Computed values

r2SCAN+rVV10 predicts that monoclinic AgGaCl5 in C2/c has a spacing between the uppermost valence band and the next one of like spin of 0.00 eV.
r2SCAN+U predicts that trirutile Cr2WO6 has a spacing between the uppermost valence band and the next one of like spin of 0.00 eV.
r2SCAN+U predicts that rhombohedral NaBi2FeO6 in R3 has a spacing between the uppermost valence band and the next one of like spin of 0.13 eV.
r2SCAN+rVV10 predicts that triclinic C8H12CuN18O6 in P-1 has a spacing between the uppermost valence band and the next one of like spin of 0.43 eV and an energy distance to the opposite-spin VBM of 0.25 eV.
r2SCAN+U gives trigonal Al2MoF9 in P-3m1 a spacing between the uppermost valence band and the next one of like spin of 0.06 eV.
r2SCAN+U predicts that triclinic KV4(P4O13)(PO4)(P2O7) in P-1 has a spacing between the uppermost valence band and the next one of like spin of 0.06 eV.
r2SCAN+U predicts that La2CoRuO8 in P-1 has a spacing between the uppermost valence band and the next one of like spin of 0.11 eV.
r2SCAN+U+rVV10 gives RbAgFeBr5 in C2/c a spacing between the uppermost valence band and the next one of like spin of 0.01 eV.
r2SCAN+U+rVV10 predicts that triclinic MnGe3Cl8 in P1 has a spacing between the uppermost valence band and the next one of like spin of 0.31 eV.
r2SCAN+U+rVV10 predicts that CrNbI6 in Cm has a spacing between the uppermost valence band and the next one of like spin of 0.11 eV.
DFT-r2SCAN predicts that cubic AlPuF6 in Fm-3m has a spacing between the uppermost valence band and the next one of like spin of 0.00 eV.
r2SCAN+U gives rhombohedral LiCr2TaO6 in R3 a spacing between the uppermost valence band and the next one of like spin of 0.00 eV.